compound & symmetry & case & method & ⁶⁹Ga quadrupolar coupling constant CQ [MHz] & atomic spin population (Voronoi partitioning) [electrons] \\
\hline
beta-gallium oxide & C2/m & Li-Li pair (Li_Ga–Li_Ga), charge -1, spin 1/2, on the Ga site with 4 O at a mean 1.84 Å and the Ga site with 4 O at a mean 1.84 Å, about C2 symmetry, nucleus: Ga with 6 O at 1.92 to 2.11 Å, 4.46 Å from the atom with the most spin, mean of 2 alike & r²SCAN on HSE06 geometries & 13.0 & 0.000 \\
hexagonal gallium nitride & - & Fe-Ge pair (Fe_Ga–Ge_Ga), charge +1, spin 5/2, about Cs symmetry, nucleus: Ga with 4 N at 1.94 to 1.95 Å, 3.19 Å from the atom with the most spin, mean of 2 alike & DD-PBE0 on HSE06 geometries & -2.73 & 0.011 \\